Calculated properties

Calculations on a (110)-oriented CaHfNi2 surface [P4/mmm] (9.1 Å film) with r2SCAN meta-GGA yield a surface energy of 1.21 J/m2.
With BEEF-vdW, we obtain for a (100)-oriented Sc2ZrIn surface [I4/mmm] (13.1 Å film) a surface energy of 1.40 J/m2.